Q: What does r2SCAN give for PdSbAs [P2_13, no. 198]?
A: The ρ is 8.13 g/cm3, the energy relative to competing phases is 11 meV atom⁻¹, the E_coh per atom is 3.51 eV/atom and the N(EF) is 0.25 per eV per atom.

In the lab, Cd2P2Se6 (R-3) shows a density of 5.12 g/cm³ (rhombohedral, experimental density).
Q: What does rev-vdW-DF2 give for Cd2P2Se6 [R-3, no. 148]?
A: The ρ is 5.11 g/cm3 and the energy relative to competing phases is -47 meV atom⁻¹.